First-principles data

- (0 1 0) P2Se2O9 surface [Cc], top layer O (out of SeO2), then SeO (out of SeO2) and PO: r²SCAN vertical relaxation of surface oxygen (negative towards the centre of the slab) 0.02 angstrom
- wurtzite zinc oxide [P6_3mc], Zn-site Sn neighboring Zn-site Mg: PBE0 (remark: at or just beyond a band edge in HSE06) charge-state transition level (1+/0) referenced to the VBM 2.96 eV, charge-state transition level (1+/0) under the CBM 0.25 eV
- (0 0 1) SrLa2Ta2N6 surface [I4/mmm], top layer N, then La: r²SCAN surface energy per unit area 0.99 J/m2
- TlDySe2 [R-3m], Dy-site Mn: r2SCAN+rVV10 with HSE06 band edges (remark: further charges may be stable) number of unpaired electrons outside 4f shells in charge state -1 5